Calculations on trigonal Sr$_{9}$Sn$_{3}$N$_{2}$ (P-3m1) with r2SCAN+rVV10 yield a volumetric mass density of 4.52 g/cm³, an energy relative to competing phases of -22 meV per atom, a cohesive energy per atom of 3.51 eV/atom and a D(E$_{F}$) of 0.48 per eV per atom.
With r2SCAN, we obtain for tetragonal ZrTaRu$_{2}$ (102) (P4/mmm) a workfunction of 4.39 eV.